{"formula": "C54 TiGe₂(0 1 1) surface", "sg": "Fddd, No. 70", "case": "slab: large", "xc": "BEEF-vdW, on RPBE's structures", "H adsorption energy (BEEF-vdW) [eV]": 0.03, "N adsorption energy (BEEF-vdW) [eV]": -0.67, "BEEF-vdW adsorption energy difference (H minus N) [eV]": 0.70}
{"formula": "Cs6RhPd23Te12", "sg": "Cm", "case": "(001) surface", "xc": "BEEF-vdW, on RPBE's structures", "remark": "relaxed again to a volume 8% larger than its try's", "H adsorption energy (BEEF-vdW) [eV]": 0.05}
{"formula": "tetragonal MgPd₂Sn(1 1 4) surface", "sg": "I4/mmm, No. 139", "case": "slab: large", "xc": "BEEF-vdW, on RPBE's structures", "H adsorption energy (BEEF-vdW) [eV]": -0.07, "BEEF-vdW-computed energy of adsorption for CO [eV]": -0.64, "BEEF-vdW adsorption energy of H relative to that of CO [eV]": 0.57}
{"formula": "tetragonal CoGa₂(1 0 0) surface", "sg": "P4/mmm, No. 123", "case": "slab: large", "xc": "BEEF-vdW, on RPBE's structures", "H adsorption energy (BEEF-vdW) [eV]": 0.01, "S adsorption energy (BEEF-vdW) [eV]": -1.31, "BEEF-vdW adsorption energy difference (H minus S) [eV]": 1.32}
{"formula": "tetragonal Ti₇TaAu₈(0 0 1) surface", "sg": "P4mm, No. 99", "case": "slab: large", "xc": "BEEF-vdW, on RPBE's structures", "H adsorption energy (BEEF-vdW) [eV]": 0.10, "BEEF-vdW-computed energy of adsorption for OH [eV]": -0.31, "BEEF-vdW adsorption energy of H relative to that of OH [eV]": 0.41}
{"formula": "Ti3InGa2", "sg": "Pmma", "case": "(001) surface, slab: large", "xc": "BEEF-vdW, on RPBE's structures", "H adsorption energy (BEEF-vdW) [eV]": -0.15, "N adsorption energy (BEEF-vdW) [eV]": -1.67, "BEEF-vdW adsorption energy difference (H minus N) [eV]": 1.52}
{"formula": "CsCl-type RuAl(1 1 0) surface", "xc": "BEEF-vdW, on RPBE's structures", "H adsorption energy (BEEF-vdW) [eV]": -0.49}
{"formula": "CsCl-type CoGa(1 1 0) surface", "case": "slab: large", "xc": "BEEF-vdW, on RPBE's structures", "H adsorption energy (BEEF-vdW) [eV]": -0.22, "S adsorption energy (BEEF-vdW) [eV]": -1.48, "BEEF-vdW adsorption energy difference (H minus S) [eV]": 1.26}
{"formula": "Hf7Ti2Ge2N8", "sg": "P-6m2", "case": "(0001) surface, slab: large", "xc": "BEEF-vdW, on RPBE's structures", "H adsorption energy (BEEF-vdW) [eV]": -0.23}
{"formula": "trigonal Ti₂TaC₃(01-12) surface", "sg": "P-3m1, No. 164", "case": "slab: large", "xc": "BEEF-vdW, on RPBE's structures", "H adsorption energy (BEEF-vdW) [eV]": -0.22}
{"formula": "orthorhombic Nb₇O₈(0 1 0) surface", "sg": "Cmmm, No. 65", "case": "slab: large", "xc": "BEEF-vdW, on RPBE's structures", "H adsorption energy (BEEF-vdW) [eV]": 0.25}
{"formula": "tetragonal Nb₅Si₃(0 0 1) surface", "sg": "I4/mcm, No. 140", "xc": "BEEF-vdW, on RPBE's structures", "H adsorption energy (BEEF-vdW) [eV]": -0.76}
{"formula": "monoclinic IrPd₂₁Ge₈Te₆(0 0 1) surface", "sg": "Cm, No. 8", "xc": "BEEF-vdW, on RPBE's structures", "H adsorption energy (BEEF-vdW) [eV]": 0.45, "BEEF-vdW adsorption energy difference (H minus S) [eV]": 0.33}
{"formula": "orthorhombic Ir₃CuSn₄(0 1 0) surface", "sg": "Pmn2₁, No. 31", "case": "slab: large", "xc": "BEEF-vdW, on RPBE's structures", "H adsorption energy (BEEF-vdW) [eV]": -0.21, "S adsorption energy (BEEF-vdW) [eV]": -0.76, "BEEF-vdW adsorption energy difference (H minus S) [eV]": 0.55}
{"formula": "MnP-type PtGe(0 1 1) surface", "case": "slab: large", "xc": "BEEF-vdW, on RPBE's structures", "H adsorption energy (BEEF-vdW) [eV]": 0.01, "BEEF-vdW-computed energy of adsorption for CO [eV]": -0.47, "BEEF-vdW adsorption energy of H relative to that of CO [eV]": 0.48}
{"formula": "CsCl-type RuSi", "sg": "Pm-3m", "case": "(110) surface, slab: large", "xc": "BEEF-vdW, on RPBE's structures", "H adsorption energy (BEEF-vdW) [eV]": -0.02}
{"formula": "hexagonal ordered Ta₀.₅Nb₀.₅S₂(0001) surface", "sg": "P-6m2, No. 187", "case": "slab: large", "xc": "BEEF-vdW, on RPBE's structures", "H adsorption energy (BEEF-vdW) [eV]": 0.01}
{"formula": "cubic MgPdAu₆(1 1 1) surface", "sg": "Fm-3m, No. 225", "case": "slab: large", "xc": "BEEF-vdW, on RPBE's structures", "H adsorption energy (BEEF-vdW) [eV]": 0.26, "BEEF-vdW-computed energy of adsorption for CO [eV]": -0.89, "BEEF-vdW adsorption energy of H relative to that of CO [eV]": 1.15}
{"formula": "rhombohedral ordered NiSe₀.₅S₀.₅(10-10) surface", "sg": "R3m, No. 160", "case": "slab: large", "xc": "BEEF-vdW, on RPBE's structures", "H adsorption energy (BEEF-vdW) [eV]": 0.37, "S adsorption energy (BEEF-vdW) [eV]": 0.00, "BEEF-vdW adsorption energy difference (H minus S) [eV]": 0.37}
{"formula": "monoclinic Cr₈Se₁₃(1 0 0) surface", "sg": "C2/m, No. 12", "case": "slab: large", "xc": "BEEF-vdW, on RPBE's structures", "remark": "relaxed again to an a axis 7% longer than its try's", "H adsorption energy (BEEF-vdW) [eV]": -0.20, "BEEF-vdW-computed energy of adsorption for OH [eV]": 0.77, "BEEF-vdW adsorption energy of H relative to that of OH [eV]": -0.97}
{"formula": "rhombohedral Zr₄CN₃(01-18) surface", "sg": "R-3m, No. 166", "xc": "BEEF-vdW, on RPBE's structures", "H adsorption energy (BEEF-vdW) [eV]": -0.09, "N adsorption energy (BEEF-vdW) [eV]": -0.26, "BEEF-vdW adsorption energy difference (H minus N) [eV]": 0.18}
{"formula": "MgPd2In", "sg": "I4/mmm", "case": "(114) surface, slab: large", "xc": "BEEF-vdW, on RPBE's structures", "H adsorption energy (BEEF-vdW) [eV]": -0.07, "BEEF-vdW-computed energy of adsorption for CO [eV]": -0.66, "BEEF-vdW adsorption energy of H relative to that of CO [eV]": 0.59}
{"formula": "orthorhombic Pd₂B(1 1 0) surface", "sg": "Pbcn, No. 60", "xc": "BEEF-vdW, on RPBE's structures", "H adsorption energy (BEEF-vdW) [eV]": 0.09, "S adsorption energy (BEEF-vdW) [eV]": -1.21, "BEEF-vdW adsorption energy difference (H minus S) [eV]": 1.30}
{"formula": "rhombohedral Ir₃PtSn₄(10-11) surface", "sg": "R3, No. 146", "xc": "BEEF-vdW, on RPBE's structures", "H adsorption energy (BEEF-vdW) [eV]": -0.37, "S adsorption energy (BEEF-vdW) [eV]": -0.85, "BEEF-vdW adsorption energy difference (H minus S) [eV]": 0.48}